formula, symmetry, functional, EPC constant λ at an n-type doping level of 0.1 electrons/atom (r2SCAN), r2SCAN logarithmically averaged phonon energy ħω_log with 0.1 added electrons per atom [meV], "Tc (anisotropic, r2SCAN, 0.1 e⁻/atom doping) [K]", "SC transition temperature (r2SCAN, electron-doped, 0.1 e⁻/atom) [K]", experimental value
SrZrN2, R-3m, r²SCAN, 0.33, 34.9, 0.4, 0.4, -
B1 InN, -, r²SCAN, 0.27, 45.9, 0.0, 0.0, InN (P63mc): superconducting temperature = 3 K
RaSnSeS2, Pnma, r²SCAN, 0.65, 13.2, 3.9, 3.9, -